Simulation summary

[r²SCAN+rVV10] K2Li2NpSe4 in C2/m: dNN(Li–Se) = 2.52 Å, dNN(Np–Se) = 2.82 Å, dNN(K–Se) = 3.36 Å
[r²SCAN+SOC] C6H4AgNO2 in P21/c: valence-band spin splitting Δv = 0.00 meV, VB spin-splitting coefficient α = 0.00 eV Å, conduction-band spin splitting = 0.00 meV, coefficient α of the linear-in-k spin splitting in the conduction band = 0.00 eV Å
[r2SCAN] Ca2MnGe2 in C2/m: maximum ρλ over the transport axes = 393 ×10⁻¹⁶ Ω m²
[r²SCAN shifted to the HSE06 gap+SOC] K5TlCl6 in C2/m: refractive index extrapolated to infinite wavelength = 1.65, ε_inf = 2.72, index of refraction at 589 nm = 1.68, double refraction at long wavelengths = 0.000, Δn at 589 nm = 0.001, constringence = 32